Computed values

1. Co2Al2SiGe (Imma): PBEsol lowest zone-center optical phonon frequency (negative if imaginary) 137.6 1/cm
2. Mg4SSe2Te (P-4m2), -1.6% uniaxial strain along [110]: r2SCAN strain energy 0.626 meV atom⁻¹, uniaxial stress σ (positive in tension) -0.451 GPa
3. Zr2InN (P63/mmc), +1.5% uniaxial strain along [0001]: r2SCAN+SOC electronic DOS in a window of about ±0.2 eV centered on the Fermi energy 0.397 states/eV per atom, strain energy 2.160 meV atom⁻¹, uniaxial stress σ (positive in tension) 2.634 GPa
4. AgLa intermetallic (Pm$\bar{3}$m), at the lattice parameters of MgLa: AM05 electronic DOS in a window of about ±0.2 eV centered on the Fermi energy 1.186 states/eV per atom, ⟨v$_F$⟩ 4.020 10⁵ m/s
5. lithium gold hydride LiAuH$_2$ (R$\bar{3}$m), -3% [11$\bar{2}$0] uniaxial strain, lateral dimensions fixed: LDA lowest zone-center optical phonon frequency (negative if imaginary) 244.4 1/cm
6. lead mercury sulfide PbHgS$_2$ (P3m1), at the lattice parameters of CdHgS$_2$: PET-OMAD-S (machine-learned potential) lowest zone-center optical phonon frequency (negative if imaginary) -42.66 1/cm
7. Ge$_3$C (C2/m): PET-OMAD-S (machine-learned potential) lowest zone-center optical phonon frequency (negative if imaginary) 70.68 1/cm
8. Mg$_5$HgS$_4$Te$_2$ (R3): HSE06 computed minimum direct band gap 2.233 eV